Crystal & Space group & System & Functional & Remark & Result \\
\hline
In3Se4 & R-3m & - & HSE12s & - & density of states within about 0.4 eV of the Fermi energy 0.153 states/eV per atom \\
LaCoC & P4$_2$/mmc, No. 131 & Zr incorporated on the La sublattice (Zr$_{\mathrm{La}}$), 1 out of 8 & DFT-r2SCAN & - & substitution energy -0.1 eV \\
NaBGeO$_4$ & I$\bar{4}$, No. 82 & (100) face, 12.1 Å thick layer & mBEEF & - & conduction band minimum below the vacuum level 4.2 eV \\
ScZr$_4$N$_5$ & I4/m, No. 87 & - & OFR2 & doubtful: it includes the strain energy of another functional's geometry & formation energy per atom -2.0 eV/atom \\
Na$_2$LiTaS$_4$ & P$\bar{4}$2m, No. 111 & neutral Li monovacancy (V$_{\mathrm{Li}}$), 32 atoms/cell & DFT (LDA) & - & computed largest spacing between adjacent energy levels near the Fermi level 2.869 eV; computed energy gap between occupied and unoccupied states 0.000 eV \\
NbV$_3$Ir$_4$ & I4/mmm, No. 139 & - & PET-OMAD-S (machine-learned potential) & - & formation energy per atom -0.5 eV/atom \\
LiSrCrF6 & P312 & neutral H interstitial, 27-atom cell & DFT-HSE06 & doubtful & computed largest spacing between adjacent energy levels near the Fermi level 3.065 eV \\
La4P4SeS3 & Pmn21 & - & DFT-r2SCAN & - & ρ 4.985 g/cm3; average nearest-neighbour interatomic distance 2.683 Å; lattice constant a 5.664 Å; cell length b 5.770 Å; unit-cell parameter c 17.42 Å; average distance between S and its 5 nearest neighbours 2.960 Å \\
CoPt$_4$Ni$_4$ & I4/mmm, No. 139 & (100) face, 11.9 Å thick layer & DFT-PBEsol & - & workfunction 5.0 eV \\
Sc$_3$Pt$_3$CuGe$_2$ & P31m, No. 157 & Y incorporated on the Sc sublattice (Y$_{\mathrm{Sc}}$), 1 out of 9 & DFT-r2SCAN & - & density of states within about 0.4 eV of the Fermi energy 0.475 states/eV per atom \\
FeCo$_5$Ni$_2$ & I4/mmm, No. 139 & - & DFT-HSE06 & - & net spin moment 1.8 Bohr magnetons per atom \\
Cd$_3$Zn$_2$S$_5$ & C2, No. 5 & (100) face, 8.9 Å thick layer & DFT-HSE06 & - & computed direct band gap 2.300 eV \\
Au$_3$Ag$_3$Ga & P6$_3$/m, No. 176 & Pb incorporated on the Ga sublattice (Pb$_{\mathrm{Ga}}$), 1 out of 4 & PET-OMat-S (machine-learned potential) & - & substitution energy 0.6 eV \\
μ-Ta$_7$Ni$_6$ & - & - & MACE-MPA-0 (machine-learned potential) & - & compression modulus 216 GPa \\
Cu$_3$PSe$_4$ & Pmn2$_1$, No. 31 & Ga incorporated on the Cu sublattice (Ga$_{\mathrm{Cu}}$) (site 1 of 2), 1 out of 12 & rVV10 & doubtful: it includes the strain energy of another functional's geometry & substitution energy 0.3 eV \\
Ti$_3$HfCN$_3$ & Amm2, No. 38 & - & HSEsol & - & density of states within about 0.4 eV of the Fermi energy 0.286 states/eV per atom \\